Computed values

Randomly placed Zr atoms on Al sites in RuAl (Pm-3m) (2.8 per 100 lattice sites, or 6% of the Al sites) was studied in DFT (PBEsol), where its density equals 8.14 g/cm³ and its ΔV/V_0 vs. the defect-free crystal with equal site count (uncertainty ≥ 0.5 percentage points) equals 1.8 %.
Within DFT (r2SCAN), the recoil ejection of Ge from the surface of bare rutile GeO2(110) (kick along the outward normal to the Ge atom, which has 6 Ge-O bonds to the surface and lies 1.09 Å below the highest atom, 1.07 nm² cell at 0 K) (remark: not checked against measurements) is found to have an unrelaxed removal energy of neutral Ge (all atoms fixed) of 15.72 eV.
Within r2SCAN+rVV10, a single Zr adatom on bare CoSi2(111), ending in a Si-Co-Si trilayer is found to have a nearest-neighbour distance to Co at the saddle point for the most facile hop of 2.25 angstrom, a h_TS of the easiest hop (zero at the clean surface's outermost atom) of 1.47 angstrom, a Bader charge in the transition state (TS) of the easiest hop of 1.29 e and a magnitude of the adatom's Hirshfeld magnetic moment (spin only) at the easiest hop's transition state of 0.00 μ_B.
An O atom (bonded to 2 In and 2 Ga; 3.64 Å from the defect) at an O vacancy (charge 0; the missing O was bonded to 1 In and 2 Ga; nearest metals In at 1.8 Å, Ga at 1.8 Å, Ga at 2.7 Å, Ga at 3.0 Å and In at 3.6 Å) in amorphous indium gallium oxide with an atomic In:Ga ratio of 2:1 was studied in DFT (r2SCAN) (remark: such values missed their lab check; a learned potential made the glass; the structure isn't a minimum in HSE06; it may ionize in a larger cell), where its ¹⁷O quadrupolar coupling constant C_Q equals 1.54 MHz and its η_Q equals 0.28.